Calculated properties

r2SCAN gives an O atom (bonded to 2 In and 3 Zn at 1.95 to 2.52 Å) in a-In-Zn-O (cation ratio In:Zn = 1:5) (non-defective cell, melt-quench realization 1) (remark: such values missed their lab check; a learned potential made the glass) a ¹⁷O C_Q of -1.70 MHz and an electric field gradient asymmetry parameter of 0.41.
r²SCAN+rVV10 gives the etch step *Hf + *OH + HF(g) + NH3(g) → *Hf-F + H2O(g) + NH3(g) (HF turning OH into H2O, with NH3 as the proton's relay) on monoclinic HfO2(-111) hydroxylated with 2.3 terminal OH, 2.3 bridging OH and 2.3 H2O per nm² (surface unit cell of 1.31 nm²) (remark: not checked against measurements; a better way to the gas may need less; a higher saddle may lie on the way; the saddle covers only a later part of the step) an Ea,overall (largest rise from any state to a later one, incl. desorption) of 1.94 eV.
rev-vdW-DF2 gives HfCl4 on the bare silver (111) surface (intact molecule, surface coverage 0.87 nm^-2) a min. d(Hf–Ag), adsorbate Hf to surface Ag of 2.87 Å.
r²SCAN + Boltzmann transport with a constant mean free path gives B2 InY [Pm-3m] (structure optimized with r2SCAN) (remark: not checked against measurements) a Δρ⊥/ρ0 (orbital, averaged over three axes, Bλ = 100 T·nm) of 0.74 %, a Δρ⊥/ρ0 (orbital, averaged over three axes, Bλ = 1000 T·nm) of 49 %, an orbital magnetoresistance with field parallel to current (average of three axes, B times mean free path = 100 T nm) of 0.14 % and an orbital magnetoresistance with field parallel to current (average of three axes, B times mean free path = 1000 T nm) of 4.2 %.
rev-vdW-DF2 gives the band of the antisymmetric deformation of CH3 bonded to Si (6 modes per cell) at the reacting site after the step Ge-H* + SiMe3(NMe2) → Ge-SiMe3* + HNMe2 on hydrogen-terminated germanium (100)-(2×1) with one hydrogen atom at each end of every dimer (1.3 nm² supercell) (remark: the product may have lower forms) a harmonic vibrational frequency (intensity-weighted average) of 1399 cm^-1.
r2SCAN gives an O atom (neighbours Ga at 1.79 Å (which has 4 O), In at 2.10 Å (5 O), In at 2.10 Å (5 O); 2.12 Å from the defect) at an O vacancy (charge +1; the missing O was bonded to 2 In, 1 Ga and 1 Zn; nearest metals Zn at 1.9 Å, In at 2.2 Å, Ga at 2.4 Å, In at 2.6 Å and Zn at 3.1 Å) in amorphous oxide with a metal composition of In:Ga:Zn = 2:1:2 (remark: not checked against measurements; a learned potential made the glass; it may ionize in a larger cell; this form is never the stable one in HSE06) an oxygen-17 isotropic hyperfine coupling (HFC) of -48.4 MHz, a ¹⁷O HFC tensor principal value of least magnitude of -42.1 MHz, an intermediate-magnitude principal value of the ¹⁷O hyperfine tensor of -42.4 MHz and a ¹⁷O hyperfine tensor eigenvalue of greatest magnitude of -60.7 MHz.
a collision-limit estimate on r²SCAN-D4//PBE0-D3(BJ) predicts that the gas-phase reaction RuCpCl(CO)2 → RuCpCl(CO) + CO (remark: not checked against measurements) has an upper-bound log10 k(p→∞) at 200 °C, with k in s⁻¹ of -1.2, an upper-bound log10 k(p→∞) at 300 °C, with k in s⁻¹ of 2.1 and an upper-bound log10 k(p→∞) at 400 °C, with k in s⁻¹ of 4.5.
r²SCAN + Boltzmann transport with a constant mean free path predicts that D03 Ni3Sb (structure optimized with r2SCAN) (remark: not checked against measurements; the lattice has imaginary phonons at 295 K in one or more functionals) has a Δρ⊥/ρ0 (orbital, averaged over three axes, Bλ = 100 T·nm) of 0.45 %, a Δρ⊥/ρ0 (orbital, averaged over three axes, Bλ = 1000 T·nm) of 13 %, an orbital magnetoresistance with field parallel to current (average of three axes, B times mean free path = 100 T nm) of 0.34 % and an orbital magnetoresistance with field parallel to current (average of three axes, B times mean free path = 1000 T nm) of 8.7 %.
PBE0-D3(BJ) predicts that the gas-phase reaction AlMe2Cl + NH3 → AlMeCl(NH2) + CH4 has an absolute value of the TS imaginary frequency of 1428 cm^-1, an interatomic distance between nitrogen and hydrogen in the transition state, for the bond that breaks of 1.351 Å, an interatomic distance between aluminum and carbon in the transition state, for the bond that breaks of 2.153 Å, a d(C-H) of the forming bond in the transition state of 1.417 Å and a d(Al-N) of the forming bond in the transition state of 1.895 Å.
PBEsol gives the band of the Si-H stretch of SiH2 bonded to two Si (the lower in wavenumber of 2 such; one mode per cell) at the reacting site before the step H* + H* → H2(g) (with one atom from each of two neighbouring top atoms that aren't dimerised (SiH-H and GeH-H); each site atom also has an outer H) on H-terminated Si(001)-(2×1) (2.4 nm² supercell) (remark: not checked against measurements) a per-cell infrared absorption intensity for light polarized normal to the surface of 3.9 km/mol.
PBEsol predicts that the Ir_n cluster (n = 6) adsorbed on a 1T-phase PtSe2 monolayer (most stable cluster geometry obtained, surface reaction not included) (remark: the same calculation in r2SCAN+rVV10 missed its lab check; rests on an intact structure that is metastable against reacting with the surface; the program warned about an electronic state) has a −E_form per atom of the adsorbed cluster, relative to isolated adatoms (positive = stable) of 1.98 eV, a single-atom removal energy, referenced to an isolated adatom on the surface of 2.31 eV, a formation energy per atom relative to the bulk metal of 2.63 eV, a cluster binding energy per atom with respect to atoms in vacuum (> 0 if bound) of 5.74 eV, a ΔE of fission into supported clusters of size 4 and 2 of 3.28 eV and a ΔE of fission into supported clusters of size 3 and 3 of 4.06 eV.
PBE0-D3(BJ)//ωB97X-D3(BJ) gives the gas-phase dissociative electron attachment e⁻ + BCl(OMe) → BCl + OCH3⁻ (remark: not checked against measurements) a 0 K thermochemical threshold energy of 2.89 eV.
B3LYP-D4/C-PCM with no outer waters predicts that the [Ce(H3SiO4)(OH)(H2O)6]⁺ cation in water (square antiprismatic, doublet, ligand bound by 1 O, protonated at O ×3; ligand, in any protonation state: silicate) has a r(O–H) for the most positive H of 0.970 Å, a vibrational ZPE of 527.7 kJ mol⁻¹ and a CN(Ce) of 8.
r²SCAN+rVV10 on rescaled rev-vdW-DF2 geometries gives one Sn atom filling a single Pt vacancy 4.0 Å beneath the Si-terminated (011) facet of PtSi (shortest axis b, longest axis c) (remark: the same calculation in rev-vdW-DF2 missed its lab check on pure metals; metastable, as a structure with a displaced host atom lies lower) an E_sub (Sn replacing Pt, solid α-Sn and solid Pt references) of 4.14 eV.
rev-vdW-DF2 gives COOH adsorbed on Si-terminated NiSi2(111) (remark: this method missed its lab check) an E_form (ref. H2O(g), CH4(g), H2(g)) of 1.70 eV.
PBEsol ΔSCF on r²SCAN+rVV10 geometries predicts that an N atom (in C6H15NSi; bonded to 2 C and Si, and to Ta of the surface) of reacted SiH3(NiPr2) (split into C6H16NSi (on N and Ta) and H (on Ta)) on distorted form of the adsorbate-free c-TaN(100) surface (0.65 nm⁻² coverage) (remark: its lab check passed, but had no case like this; the thin slab distorts; the surface is metastable, as it has a lower form; the slab is probably too thin, so it may be 0.4 eV off; other products may be lower) has an EB(N 1s) (EF = 0, calibrated to one experimental line) of 399.18 eV and a N 1s binding energy shift relative to the substrate peak of 0.55 eV.